When an O atom (bonded to 2 In, 1 Ga and 1 Zn; 2.94 Å from the defect) at an O vacancy (charge +2; the missing O was bonded to 1 Ga and 3 Zn; nearest metals Zn at 2.2 Å, Zn at 2.3 Å, Zn at 2.3 Å, Ga at 2.7 Å and Zn at 3.2 Å) in amorphous 1:1:2 indium-gallium-zinc oxide is calculated with r2SCAN meta-GGA (remark: not checked against measurements; a learned potential made the glass; without the cell's charged background, about 0.2 eV higher per unit of positive charge; with the core hole its sign may differ), the initial-state O 1s binding-energy shift (relative to its element's mean in the defect-free film) is 0.14 eV and the initial-state O 1s binding-energy shift (relative to the same atom without the defect) is 0.08 eV. When an O atom (bonded to 3 In and 1 Ga; 3.56 Å from the defect) at an O vacancy with one H 2.4 Å away (charge -1; as H on metal; the missing O was bonded to 1 In and 2 Ga; the metals nearest to the vacant site are Ga at 1.3 Å, In at 1.9 Å, Ga at 2.2 Å, Ga at 3.6 Å and In at 3.6 Å) in amorphous oxide of In and Ga in the atomic ratio 1:1 is calculated with r2SCAN meta-GGA (remark: not checked against measurements; a learned potential made the glass; metals trap two of the electrons, and in HSE06 such forms are almost never as stable as charge +1; without the cell's charged background, about 0.2 eV higher per unit of positive charge; with the core hole its sign may differ), the initial-state O 1s binding-energy shift (relative to its element's mean in the defect-free film) is -0.24 eV and the initial-state O 1s binding-energy shift (relative to the same atom without the defect) is -0.22 eV. When an O atom (bonded to 3 Ga; 2.83 Å from the defect) at an O vacancy with one H 2.9 Å away (charge -1; as H on metal; the missing O was bonded to 3 Ga; the metals nearest to the vacant site are Ga at 1.3 Å, Ga at 1.6 Å, Ga at 2.6 Å, Ga at 3.5 Å and Ga at 3.5 Å) in amorphous Ga2O3 is calculated with r2SCAN meta-GGA (remark: not checked against measurements; a learned potential made the glass; metals trap two of the electrons; without the cell's charged background, about 0.2 eV higher per unit of positive charge; with the core hole its sign may differ), the initial-state O 1s binding-energy shift (relative to its element's mean in the defect-free film) is -0.85 eV and the initial-state O 1s binding-energy shift (relative to the same atom without the defect) is -0.41 eV. When an O atom (neighbours Ga at 1.80 Å (which has 4 O), Zn at 1.98 Å (4 O), In at 2.09 Å (5 O); 2.94 Å from the defect) at interstitial H (charge -1; as H on metal; nearest metals In at 2.0 Å, In at 2.0 Å, Ga at 2.6 Å, Zn at 3.2 Å and In at 3.3 Å) in amorphous 2:3:1 indium-gallium-zinc oxide is calculated with r2SCAN meta-GGA (remark: not checked against measurements; a learned potential made the glass; usually not the lowest form at this charge; without the cell's charged background, about 0.2 eV higher per unit of positive charge; with the core hole its sign may differ), the initial-state O 1s binding-energy shift (relative to its element's mean in the defect-free film) is -0.30 eV and the initial-state O 1s binding-energy shift (relative to the same atom without the defect) is -0.24 eV. When an O atom (bonded to 1 In, 1 Ga and 2 Zn; 3.12 Å from the defect) at an O vacancy (charge 0; the missing O was bonded to 1 In and 2 Ga; nearest metals Ga at 1.6 Å, Ga at 1.8 Å, In at 2.5 Å, Ga at 3.0 Å and Zn at 3.2 Å) in amorphous 1:3:2 indium-gallium-zinc oxide is calculated with r2SCAN meta-GGA (remark: not checked against measurements; a learned potential made the glass; with the core hole its sign may differ), the initial-state O 1s binding-energy shift (relative to its element's mean in the defect-free film) is -0.24 eV and the initial-state O 1s binding-energy shift (relative to the same atom without the defect) is -0.18 eV. When an O atom (bonded to 3 In; 3.01 Å from the defect) at an O vacancy holding one H (charge +1; as H on metal; the missing O was bonded to 3 Ga; nearest metals Ga at 1.6 Å, Ga at 2.8 Å, Ga at 2.9 Å, In at 3.1 Å and Ga at 3.5 Å) in amorphous oxide of In and Ga in the atomic ratio 1:2 is calculated with r2SCAN meta-GGA (remark: not checked against measurements; a learned potential made the glass; without the cell's charged background, about 0.2 eV higher per unit of positive charge; with the core hole its sign may differ), the initial-state O 1s binding-energy shift (relative to its element's mean in the defect-free film) is -0.28 eV and the initial-state O 1s binding-energy shift (relative to the same atom without the defect) is -0.17 eV. We ran r2SCAN meta-GGA on an O atom (neighbours Ga at 1.86 Å (which has 4 O), Ga at 1.89 Å (4 O), Ga at 1.93 Å (5 O); 2.45 Å from the defect) at interstitial H (charge -1; as H on metal; nearest metals Ga at 1.7 Å, Ga at 1.8 Å, Ga at 2.8 Å, Ga at 3.0 Å and Ga at 3.6 Å) in amorphous oxide of Ga and Zn in the atomic ratio 5:1 (remark: not checked against measurements; a learned potential made the glass; usually not the lowest form at this charge; includes a lasting rearrangement of the glass; without the cell's charged background, about 0.2 eV higher per unit of positive charge; with the core hole its sign may differ) and found that its initial-state O 1s binding-energy shift (relative to its element's mean in the defect-free film) is -0.35 eV and its initial-state O 1s binding-energy shift (relative to the same atom without the defect) is -0.62 eV. When an O atom (neighbours Ga at 1.85 Å (which has 4 O), Zn at 1.95 Å (4 O), In at 2.23 Å (5 O); 2.53 Å from the defect) at interstitial H (charge -1; as H on metal; nearest metals In at 1.8 Å, Zn at 2.1 Å, Ga at 2.7 Å, Zn at 3.1 Å and Ga at 3.5 Å) in amorphous In-Ga-Zn oxide (In:Ga:Zn = 3:2:1) is calculated with r2SCAN meta-GGA (remark: not checked against measurements; a learned potential made the glass; usually not the lowest form at this charge; without the cell's charged background, about 0.2 eV higher per unit of positive charge; with the core hole its sign may differ), the initial-state O 1s binding-energy shift (relative to its element's mean in the defect-free film) is -0.29 eV and the initial-state O 1s binding-energy shift (relative to the same atom without the defect) is -0.64 eV.